Relaxed structures from a DFT study of C on N's site at the threading edge (a-type) dislocation in AlN (P63mc)

They can include metastable forms and reference structures, such as a clean host or a free molecule. Learned potentials proposed many of the starting structures, and made any amorphous part.

The defect in the dipole's cell (Al340CN339, charge +2, net moment 1 μB), relaxed in r2SCAN:
680
Lattice="26.4386 0 -0.0002 1.6211 26.9622 -0.0001 0 0 9.9566" pbc="T T T"
Al 26.275 19.344 0.008
Al 2.834 19.524 0
Al 27.431 22.106 0.004
Al 25.597 24.64 0.007
Al 2.464 24.785 0
Al 24.283 21.995 0.052
N 8.966 9.052 1.818
N 22.131 16.307 1.84
N 19.286 16.435 1.842
N 20.696 19.216 1.773
N 23.418 19.166 1.825
N 18.946 0.169 1.918
N 22.229 0.182 1.909
N 15.639 0.32 1.904
N 25.526 0.293 1.907
N 2.406 0.451 1.903
N 12.321 0.519 1.905
N 5.725 0.606 1.903
N 9.019 0.647 1.904
N 20.586 2.817 1.901
N 17.344 2.877 1.902
N 23.831 2.853 1.9
N 0.669 2.964 1.9
N 14.055 3.035 1.9
N 3.986 3.127 1.9
N 7.349 3.312 1.903
N 10.704 3.261 1.901
N 19.018 5.506 1.892
N 22.198 5.486 1.891
N 25.392 5.546 1.892
N 15.818 5.608 1.895
N 2.183 5.679 1.897
N 12.547 5.811 1.901
N 5.485 5.896 1.906
N 8.997 6.232 1.928
N 20.656 8.185 1.878
N 23.721 8.202 1.879
N 17.61 8.262 1.878
N 26.771 8.313 1.88
N 14.616 8.431 1.875
N 3.324 8.504 1.876
N 11.732 8.7 1.853
N 6.185 8.79 1.852
N 19.196 10.939 1.867
N 22.177 10.895 1.866
N 25.156 10.982 1.87
N 16.252 11.106 1.869
N 1.66 11.171 1.873
N 13.348 11.339 1.866
N 4.564 11.409 1.867
N 7.47 11.63 1.853
N 10.463 11.602 1.853
N 20.694 13.611 1.853
N 23.632 13.647 1.858
N 17.778 13.778 1.861
N 26.549 13.844 1.87
N 14.87 14.003 1.868
N 3.026 14.065 1.873
N 11.953 14.222 1.865
N 5.964 14.254 1.867
N 8.963 14.308 1.864
N 25.011 16.505 1.86
N 1.484 16.729 1.878
N 16.388 16.666 1.867
N 4.441 16.902 1.877
N 13.459 16.873 1.872
N 7.447 16.989 1.874
N 10.468 16.98 1.872
N 17.954 19.291 1.856
N 26.287 19.381 1.888
N 2.836 19.537 1.888
N 15.047 19.517 1.876
N 5.888 19.641 1.884
N 12.029 19.636 1.879
N 8.964 19.676 1.882
C 20.674 20.724 1.948
N 24.161 21.91 1.911
N 17.026 22.052 1.9
N 27.418 22.09 1.907
N 4.198 22.232 1.899
N 13.775 22.234 1.895
N 7.393 22.314 1.894
N 10.579 22.317 1.893
N 22.22 24.454 1.928
N 18.871 24.553 1.914
N 25.57 24.587 1.919
N 2.453 24.754 1.908
N 15.535 24.764 1.908
N 5.74 24.896 1.902
N 12.248 24.92 1.901
N 8.997 24.963 1.9
Al 22.106 18.048 2.428
Al 19.27 18.178 2.442
Al 18.955 2.008 2.484
Al 22.22 2.003 2.483
Al 15.665 2.14 2.479
Al 25.496 2.095 2.483
Al 2.362 2.247 2.481
Al 12.342 2.335 2.478
Al 5.695 2.413 2.479
Al 9.016 2.467 2.478
Al 20.603 4.628 2.478
Al 17.395 4.688 2.478
Al 23.81 4.656 2.478
Al 0.6 4.76 2.479
Al 14.143 4.838 2.478
Al 3.876 4.918 2.481
Al 7.253 5.113 2.494
Al 10.81 5.056 2.502
Al 19.106 7.307 2.476
Al 22.194 7.286 2.476
Al 25.284 7.344 2.478
Al 16.047 7.407 2.478
Al 1.906 7.471 2.48
Al 13.049 7.586 2.479
Al 4.89 7.659 2.482
Al 10.2 7.89 2.482
Al 7.686 7.962 2.497
Al 20.674 9.974 2.471
Al 23.692 9.993 2.472
Al 17.672 10.056 2.472
Al 26.688 10.108 2.474
Al 14.719 10.23 2.471
Al 3.196 10.3 2.474
Al 11.815 10.484 2.467
Al 6.091 10.558 2.471
Al 8.959 10.752 2.467
Al 19.191 12.716 2.465
Al 22.174 12.668 2.466
Al 25.148 12.764 2.469
Al 16.254 12.897 2.466
Al 1.639 12.965 2.472
Al 13.343 13.127 2.468
Al 4.553 13.192 2.472
Al 7.475 13.378 2.473
Al 10.436 13.354 2.471
Al 20.675 15.363 2.461
Al 23.636 15.411 2.462
Al 17.76 15.553 2.458
Al 26.54 15.629 2.471
Al 14.857 15.789 2.468
Al 3.018 15.852 2.476
Al 5.968 16.025 2.475
Al 11.932 15.995 2.472
Al 8.955 16.076 2.474
Al 24.93 18.277 2.468
Al 16.428 18.444 2.473
Al 1.403 18.514 2.484
Al 4.395 18.682 2.479
Al 13.497 18.655 2.473
Al 7.435 18.767 2.476
Al 10.483 18.759 2.474
Al 22.717 20.803 2.511
Al 18.493 20.967 2.462
Al 25.902 21.124 2.507
Al 2.647 21.311 2.485
Al 15.311 21.283 2.467
Al 5.821 21.422 2.478
Al 12.14 21.416 2.473
Al 8.982 21.459 2.475
Al 23.972 23.697 2.518
Al 17.12 23.843 2.486
Al 27.295 23.873 2.493
Al 4.137 24.018 2.483
Al 13.84 24.024 2.478
Al 7.382 24.104 2.479
Al 10.605 24.108 2.478
Al 22.234 26.335 2.49
Al 18.863 26.423 2.481
Al 25.534 26.393 2.494
Al 2.41 26.546 2.486
Al 15.552 26.576 2.481
Al 5.718 26.692 2.48
Al 12.26 26.726 2.478
Al 8.997 26.766 2.478
Al 20.527 23.996 2.566
N 10.236 7.809 4.34
N 7.661 7.852 4.343
N 6.095 10.525 4.35
N 8.956 10.721 4.325
N 19.178 12.701 4.349
N 22.174 12.656 4.349
N 10.427 13.335 4.347
N 7.481 13.359 4.348
N 20.665 15.339 4.332
N 23.657 15.373 4.335
N 17.75 15.54 4.343
N 22.138 17.951 4.278
N 19.326 18.168 4.315
N 24.93 18.25 4.347
N 18.954 2.009 4.394
N 22.211 2.001 4.393
N 15.67 2.15 4.391
N 25.49 2.11 4.391
N 2.358 2.271 4.391
N 5.696 2.437 4.394
N 12.342 2.356 4.394
N 9.017 2.488 4.394
N 20.604 4.632 4.382
N 17.4 4.694 4.383
N 23.805 4.663 4.382
N 0.592 4.773 4.383
N 3.867 4.936 4.387
N 14.151 4.851 4.385
N 7.258 5.137 4.395
N 10.794 5.088 4.39
N 19.111 7.302 4.368
N 22.193 7.284 4.369
N 25.276 7.34 4.369
N 16.061 7.396 4.366
N 1.888 7.46 4.367
N 4.856 7.63 4.361
N 13.08 7.561 4.36
N 17.667 10.042 4.359
N 20.672 9.966 4.359
N 23.694 9.983 4.36
N 26.693 10.091 4.361
N 14.714 10.21 4.359
N 3.2 10.279 4.362
N 11.811 10.457 4.351
N 25.163 12.742 4.353
N 1.653 12.944 4.361
N 16.24 12.879 4.355
N 13.331 13.11 4.356
N 4.565 13.171 4.359
N 26.552 15.609 4.359
N 3.026 15.837 4.365
N 14.855 15.781 4.359
N 5.973 16.013 4.361
N 11.928 15.983 4.358
N 8.955 16.067 4.358
N 1.391 18.506 4.376
N 16.48 18.454 4.363
N 4.389 18.679 4.374
N 13.517 18.65 4.368
N 7.436 18.766 4.371
N 10.49 18.757 4.369
N 22.621 20.767 4.433
N 18.582 21.081 4.397
N 25.827 21.139 4.423
N 2.617 21.322 4.398
N 15.343 21.298 4.384
N 5.812 21.433 4.386
N 12.154 21.424 4.382
N 8.986 21.469 4.381
N 20.495 23.652 4.384
N 23.926 23.688 4.427
N 17.135 23.876 4.399
N 27.271 23.889 4.406
N 4.127 24.038 4.395
N 13.849 24.042 4.391
N 7.381 24.122 4.389
N 10.61 24.124 4.387
N 22.198 26.284 4.405
N 18.884 26.398 4.396
N 25.515 26.399 4.406
N 2.401 26.569 4.397
N 15.559 26.599 4.396
N 5.716 26.717 4.393
N 12.263 26.746 4.392
N 8.999 26.787 4.391
Al 12.55 5.822 4.939
Al 5.466 5.906 4.937
Al 8.97 6.298 4.863
Al 8.963 8.993 4.939
Al 22.158 16.216 4.936
Al 18.94 0.219 4.98
Al 22.23 0.211 4.981
Al 25.534 0.325 4.976
Al 15.622 0.363 4.976
Al 2.411 0.483 4.971
Al 5.725 0.632 4.966
Al 12.305 0.555 4.968
Al 9.012 0.673 4.965
Al 20.589 2.848 4.97
Al 17.34 2.911 4.968
Al 23.835 2.879 4.968
Al 0.672 2.993 4.966
Al 14.046 3.069 4.963
Al 3.986 3.156 4.963
Al 7.346 3.338 4.956
Al 10.696 3.298 4.954
Al 19.022 5.521 4.961
Al 22.201 5.502 4.962
Al 15.823 5.623 4.956
Al 25.39 5.56 4.96
Al 2.173 5.692 4.955
Al 20.657 8.182 4.96
Al 23.722 8.2 4.96
Al 17.611 8.256 4.96
Al 26.77 8.305 4.961
Al 14.619 8.416 4.96
Al 3.317 8.487 4.962
Al 6.191 8.749 4.954
Al 11.728 8.669 4.951
Al 19.187 10.92 4.958
Al 22.179 10.878 4.959
Al 25.167 10.96 4.96
Al 1.672 11.148 4.961
Al 16.238 11.083 4.958
Al 13.332 11.314 4.957
Al 4.578 11.383 4.96
Al 7.478 11.6 4.957
Al 10.447 11.571 4.956
Al 20.686 13.574 4.955
Al 23.65 13.606 4.956
Al 17.758 13.746 4.955
Al 26.569 13.813 4.96
Al 3.045 14.039 4.962
Al 14.85 13.978 4.957
Al 5.977 14.232 4.962
Al 11.933 14.198 4.959
Al 8.959 14.289 4.959
Al 19.266 16.372 4.951
Al 25.03 16.463 4.961
Al 16.377 16.645 4.96
Al 1.499 16.702 4.968
Al 4.452 16.884 4.968
Al 13.446 16.851 4.963
Al 7.45 16.976 4.965
Al 10.462 16.966 4.964
Al 20.818 18.88 5.035
Al 23.418 19.085 4.981
Al 18.023 19.293 4.974
Al 26.274 19.347 4.982
Al 2.833 19.525 4.979
Al 15.064 19.501 4.972
Al 5.888 19.637 4.972
Al 12.034 19.627 4.969
Al 8.966 19.673 4.968
Al 20.215 21.914 5.029
Al 24.088 21.881 5.045
Al 16.975 22.089 4.983
Al 27.406 22.101 4.994
Al 4.196 22.245 4.977
Al 13.764 22.245 4.971
Al 7.393 22.326 4.971
Al 10.576 22.327 4.969
Al 22.251 24.48 5.009
Al 18.799 24.621 5.002
Al 25.58 24.606 4.994
Al 2.459 24.781 4.98
Al 15.502 24.805 4.976
Al 5.743 24.92 4.972
Al 12.236 24.944 4.97
Al 8.995 24.984 4.969
N 11.733 8.701 6.832
N 6.186 8.789 6.83
N 8.966 9.052 6.796
N 19.194 10.936 6.844
N 22.178 10.888 6.844
N 25.159 10.973 6.847
N 16.252 11.107 6.848
N 13.348 11.341 6.844
N 4.565 11.409 6.845
N 7.47 11.63 6.831
N 10.464 11.603 6.831
N 20.692 13.595 6.83
N 23.641 13.622 6.834
N 17.778 13.78 6.841
N 26.553 13.838 6.849
N 14.873 14.009 6.846
N 11.954 14.223 6.843
N 5.965 14.254 6.845
N 8.963 14.309 6.842
N 22.154 16.232 6.796
N 19.289 16.431 6.825
N 25.018 16.49 6.847
N 16.399 16.679 6.846
N 13.463 16.875 6.85
N 20.842 19.089 6.829
N 23.427 19.112 6.848
N 18.021 19.334 6.841
N 18.942 0.181 6.892
N 22.211 0.171 6.893
N 15.646 0.318 6.89
N 25.518 0.285 6.887
N 2.403 0.448 6.882
N 12.32 0.521 6.884
N 5.724 0.605 6.881
N 9.018 0.647 6.882
N 20.585 2.82 6.88
N 23.826 2.848 6.879
N 17.344 2.88 6.88
N 0.667 2.961 6.878
N 14.056 3.035 6.88
N 3.985 3.126 6.879
N 7.349 3.312 6.882
N 10.704 3.262 6.88
N 19.018 5.506 6.87
N 22.198 5.485 6.869
N 25.391 5.543 6.871
N 15.818 5.609 6.873
N 2.183 5.677 6.876
N 12.548 5.811 6.879
N 5.485 5.896 6.884
N 8.996 6.232 6.907
N 20.656 8.183 6.856
N 23.721 8.2 6.857
N 17.609 8.262 6.856
N 26.772 8.309 6.858
N 14.616 8.431 6.853
N 3.324 8.503 6.854
N 1.661 11.169 6.852
N 3.028 14.065 6.851
N 1.488 16.728 6.857
N 4.443 16.902 6.855
N 7.449 16.989 6.852
N 10.47 16.98 6.851
N 26.287 19.372 6.864
N 2.835 19.536 6.866
N 15.067 19.52 6.856
N 5.888 19.641 6.863
N 12.037 19.635 6.859
N 8.967 19.676 6.86
N 20.346 21.844 6.883
N 24.02 21.847 6.945
N 17.008 22.067 6.882
N 27.384 22.079 6.896
N 4.189 22.23 6.879
N 13.775 22.233 6.875
N 7.392 22.313 6.872
N 10.579 22.317 6.871
N 22.193 24.442 6.916
N 18.861 24.563 6.906
N 25.548 24.563 6.905
N 2.445 24.747 6.888
N 15.528 24.77 6.887
N 5.737 24.894 6.88
N 12.247 24.92 6.88
N 8.996 24.963 6.878
Al 22.224 20.625 7.307
Al 20.673 9.972 7.449
Al 17.671 10.055 7.45
Al 14.719 10.231 7.449
Al 11.816 10.485 7.445
Al 6.092 10.557 7.45
Al 8.959 10.752 7.446
Al 19.188 12.711 7.443
Al 22.175 12.66 7.443
Al 25.155 12.752 7.448
Al 16.255 12.899 7.445
Al 13.345 13.13 7.446
Al 10.437 13.355 7.45
Al 20.677 15.346 7.434
Al 23.652 15.376 7.441
Al 17.767 15.56 7.442
Al 14.866 15.798 7.446
Al 22.158 17.936 7.432
Al 19.347 18.199 7.43
Al 24.938 18.269 7.449
Al 16.473 18.466 7.446
Al 18.558 21.065 7.419
Al 25.809 21.115 7.437
Al 18.954 2.005 7.461
Al 22.212 1.992 7.461
Al 15.669 2.136 7.459
Al 25.492 2.089 7.46
Al 2.361 2.244 7.459
Al 12.343 2.335 7.457
Al 5.694 2.412 7.457
Al 9.016 2.467 7.456
Al 20.603 4.627 7.457
Al 17.395 4.688 7.456
Al 23.808 4.653 7.457
Al 0.599 4.757 7.457
Al 14.144 4.837 7.457
Al 3.876 4.917 7.459
Al 7.253 5.113 7.473
Al 10.81 5.056 7.481
Al 19.106 7.306 7.454
Al 22.194 7.284 7.454
Al 25.284 7.341 7.456
Al 16.046 7.407 7.456
Al 1.906 7.469 7.459
Al 13.049 7.587 7.458
Al 4.89 7.658 7.461
Al 10.2 7.89 7.46
Al 7.686 7.962 7.475
Al 23.694 9.989 7.45
Al 26.691 10.104 7.453
Al 3.198 10.299 7.452
Al 1.643 12.962 7.45
Al 4.555 13.191 7.45
Al 7.476 13.378 7.451
Al 26.548 15.624 7.45
Al 3.021 15.852 7.453
Al 5.969 16.025 7.454
Al 11.936 15.996 7.451
Al 8.956 16.076 7.452
Al 1.401 18.516 7.459
Al 4.395 18.683 7.457
Al 13.511 18.657 7.452
Al 7.437 18.767 7.454
Al 10.487 18.759 7.453
Al 2.628 21.309 7.456
Al 15.318 21.289 7.453
Al 5.817 21.422 7.455
Al 12.142 21.416 7.453
Al 8.982 21.459 7.454
Al 20.501 23.643 7.461
Al 23.919 23.647 7.467
Al 17.123 23.857 7.466
Al 27.277 23.863 7.466
Al 4.131 24.016 7.46
Al 13.84 24.024 7.458
Al 7.38 24.103 7.457
Al 10.605 24.108 7.456
Al 22.199 26.288 7.469
Al 18.886 26.391 7.469
Al 25.518 26.378 7.462
Al 2.404 26.541 7.462
Al 15.556 26.579 7.461
Al 5.716 26.691 7.458
Al 12.26 26.726 7.457
Al 8.997 26.765 7.456
N 19.111 7.301 9.347
N 22.193 7.283 9.347
N 25.277 7.34 9.347
N 16.061 7.395 9.345
N 1.888 7.46 9.345
N 4.856 7.63 9.339
N 13.081 7.56 9.338
N 10.236 7.809 9.318
N 7.661 7.852 9.322
N 17.666 10.041 9.337
N 20.671 9.964 9.337
N 23.694 9.981 9.338
N 26.693 10.09 9.34
N 14.715 10.211 9.338
N 3.2 10.28 9.34
N 6.095 10.526 9.328
N 11.812 10.457 9.329
N 8.956 10.721 9.303
N 19.177 12.697 9.328
N 22.175 12.651 9.328
N 25.165 12.738 9.333
N 1.652 12.946 9.34
N 16.241 12.881 9.334
N 13.331 13.11 9.334
N 4.565 13.171 9.337
N 10.427 13.335 9.326
N 7.481 13.359 9.326
N 20.666 15.326 9.311
N 23.658 15.359 9.321
N 17.759 15.544 9.327
N 26.55 15.613 9.338
N 3.026 15.838 9.344
N 14.858 15.781 9.336
N 5.974 16.013 9.339
N 11.929 15.983 9.336
N 8.955 16.067 9.336
N 22.146 17.883 9.291
N 19.344 18.167 9.297
N 24.924 18.265 9.333
N 16.485 18.453 9.334
N 13.52 18.65 9.345
N 7.436 18.766 9.349
N 10.491 18.757 9.347
N 21.981 20.615 9.276
N 18.954 2.005 9.375
N 22.209 2.003 9.371
N 15.673 2.143 9.371
N 25.491 2.114 9.368
N 2.359 2.271 9.368
N 5.696 2.437 9.372
N 12.343 2.353 9.372
N 9.017 2.487 9.372
N 20.603 4.631 9.361
N 17.4 4.692 9.362
N 23.805 4.663 9.36
N 0.592 4.774 9.361
N 14.152 4.849 9.364
N 3.868 4.937 9.365
N 7.258 5.137 9.373
N 10.795 5.087 9.369
N 1.388 18.508 9.355
N 4.39 18.679 9.353
N 18.614 21.061 9.357
N 25.829 21.132 9.379
N 2.621 21.32 9.371
N 15.355 21.297 9.37
N 5.814 21.433 9.363
N 12.158 21.424 9.361
N 8.987 21.469 9.359
N 20.521 23.591 9.432
N 23.926 23.702 9.399
N 17.149 23.866 9.384
N 27.27 23.891 9.384
N 4.127 24.038 9.372
N 13.854 24.04 9.371
N 7.382 24.122 9.367
N 10.611 24.124 9.366
N 22.196 26.28 9.391
N 18.895 26.378 9.388
N 25.517 26.413 9.376
N 2.401 26.571 9.374
N 15.563 26.593 9.376
N 5.717 26.717 9.371
N 12.264 26.745 9.371
N 8.999 26.786 9.369
Al 20.432 21.725 9.735
Al 8.97 6.298 9.841
Al 20.861 19.029 9.814
Al 22.227 0.212 9.947
Al 15.63 0.35 9.943
Al 2.413 0.485 9.949
Al 5.726 0.632 9.944
Al 12.308 0.551 9.945
Al 9.013 0.672 9.943
Al 20.588 2.847 9.946
Al 17.341 2.908 9.944
Al 23.835 2.88 9.944
Al 0.673 2.995 9.944
Al 14.048 3.065 9.939
Al 3.986 3.156 9.94
Al 7.346 3.338 9.934
Al 10.697 3.297 9.932
Al 19.021 5.521 9.939
Al 22.2 5.501 9.94
Al 15.823 5.622 9.934
Al 25.39 5.561 9.938
Al 2.174 5.693 9.934
Al 12.551 5.821 9.917
Al 5.467 5.906 9.915
Al 20.657 8.181 9.938
Al 23.722 8.199 9.939
Al 17.61 8.255 9.939
Al 26.77 8.304 9.94
Al 14.619 8.416 9.938
Al 3.317 8.487 9.94
Al 6.191 8.749 9.932
Al 11.729 8.668 9.929
Al 8.964 8.993 9.917
Al 19.187 10.918 9.937
Al 22.179 10.875 9.937
Al 25.168 10.957 9.939
Al 1.672 11.148 9.939
Al 16.238 11.084 9.936
Al 13.332 11.314 9.935
Al 4.578 11.383 9.938
Al 7.478 11.6 9.936
Al 10.447 11.571 9.934
Al 20.684 13.568 9.932
Al 23.652 13.598 9.937
Al 17.76 13.749 9.931
Al 26.568 13.814 9.938
Al 3.045 14.039 9.941
Al 14.851 13.979 9.935
Al 5.977 14.232 9.94
Al 11.934 14.198 9.937
Al 8.959 14.289 9.937
Al 22.153 16.189 9.937
Al 19.282 16.389 9.917
Al 25.023 16.463 9.935
Al 16.381 16.646 9.933
Al 1.499 16.702 9.947
Al 4.452 16.883 9.947
Al 13.448 16.851 9.941
Al 7.451 16.976 9.943
Al 10.463 16.966 9.941
Al 23.379 19.062 9.917
Al 18.035 19.285 9.931
Al 15.071 19.498 9.945
Al 5.889 19.636 9.95
Al 12.036 19.627 9.945
Al 8.966 19.673 9.946
Al 17.017 22.07 9.944
Al 13.772 22.243 9.948
Al 7.394 22.325 9.948
Al 10.578 22.327 9.947
Al 18.85 24.569 9.941
Al 12.239 24.942 9.947
Al 8.996 24.983 9.947
Al 18.942 0.211 9.95
Al 25.538 0.333 9.951
Al 4.2 22.245 9.953
Al 22.22 24.468 9.953
Al 15.514 24.795 9.952
Al 5.744 24.92 9.95
